Simulation summary

Formula; Case; Functional; Remark; Result
the aqueous cleavage of the Si-O bond of Si(OH)3-OC2H5 (a cluster model of deposited SiO2) by HF with H3O⁺; 3 further explicit waters, etchant at 1 mol/L, its parts already together, associative path; ωB97M-V/SMD//B3LYP-D4; "this method missed its lab check; the change with temperature is unreliable"; "Gibbs energy barrier at 80 °C (largest rise from the reactants or any minimum reached first) 71.5 kJ/mol; log10 of the Eyring rate per bond in s⁻¹ (80 °C, 1 mol/L of preassociated etchant) 2.3"
the aqueous cleavage of the Si-N bond of Si(OSiH3)3-NHSiH3 (a cluster model of silicon oxynitride) by water (helped by NH3); 3 further explicit waters, etchant at 1 mol/L, associative path; ωB97M-V/SMD//B3LYP-D4; "this method missed its lab check; the change with temperature is unreliable; ωB97M-V's Si-N barriers are far below those from measured etch rates"; "Gibbs energy barrier at 80 °C (largest rise from the reactants or any minimum reached first) 74.0 kJ/mol; log10 of the Eyring rate per bond in s⁻¹ (80 °C, 1 mol/L of etchant) 1.9"
aqueous cleavage of the Si-N bond of Si(OPO(OH)2)(OH)2-NHSiH3 (a cluster model of nitride in phosphoric acid) by OH⁻ with N(CH3)4⁺; associative mechanism, 3 additional explicit waters, preformed etchant complex at 1 mol/L; ωB97M-V/SMD//B3LYP-D4; "this method missed its lab check; the change with temperature is unreliable; ωB97M-V's Si-N barriers are far below those from measured etch rates"; "Gibbs energy barrier at 80 °C (largest rise from the reactants or any minimum reached first) 61.6 kJ/mol; log10 of the Eyring rate per bond in s⁻¹ (80 °C, 1 mol/L of preassociated etchant) 3.8"
H3O⁺-promoted hydrolysis of the Si–O bond in the Hf silicate model cluster SiF3-OHf(OH)3 in water; explicit solvation by 3 further H2O, 1 mol dm⁻³ etchant, by an associative mechanism; ωB97M-V/SMD//B3LYP-D4; "this method missed its lab check; the change with temperature is unreliable; the metal has fewer neighbors than in many solids, so may react far more easily than its film; the metal may hold too few waters; forms with a further bridge, which can be much lower, were left out"; "Gibbs energy barrier at 80 °C (largest rise from the reactants or any minimum reached first) 47.0 kJ/mol; log10 of the Eyring rate per bond in s⁻¹ (80 °C, 1 mol/L of etchant) 5.9; Gibbs energy barrier at 160 °C (largest rise from the reactants or any minimum reached first) 49.2 kJ/mol; log10 of the Eyring rate per bond in s⁻¹ (160 °C, 1 mol/L of etchant) 7.0"
the aqueous oxidation of the Si-Si bond of SiH2F-SiH3 (a cluster model of silicon) by H2SO5; 3 further explicit waters, etchant at 1 mol/L, its parts already together, multistep oxidation; ωB97M-V/SMD//B3LYP-D4; "this method missed its lab check; the change with temperature is unreliable"; "Gibbs energy barrier at 80 °C (largest rise from the reactants or any minimum reached first) 101.1 kJ/mol; log10 of the Eyring rate per bond in s⁻¹ (80 °C, 1 mol/L of preassociated etchant) -2.1; Gibbs energy barrier at 130 °C (largest rise from the reactants or any minimum reached first) 109.8 kJ/mol; log10 of the Eyring rate per bond in s⁻¹ (130 °C, 1 mol/L of preassociated etchant) -1.3"
breaking of the Si–O bond of Si(CH3)2–O by HF in aqueous solution, in the Si(CH3)2O(SiH2O)3 ring representing a low-k organosilicate; explicit solvation by 3 further H2O, 1 mol dm⁻³ etchant, by an associative mechanism; ωB97M-V/SMD//B3LYP-D4; "this method missed its lab check; the change with temperature is unreliable"; "Gibbs energy barrier at 80 °C (largest rise from the reactants or any minimum reached first) 106.3 kJ/mol; log10 of the Eyring rate per bond in s⁻¹ (80 °C, 1 mol/L of etchant) -2.9"